{"compound": "ordered Rb2Mg0.125Hg0.875F4", "space_group": "Pmmm", "system": "(1 0 0) surface", "method": "r2SCAN", "surface energy per unit area [J/m^2]": 0.2}
{"compound": "NaCaBi2", "space_group": "P4/mmm", "method": "r2SCAN", "enthalpy of formation [eV per atom]": -0.6}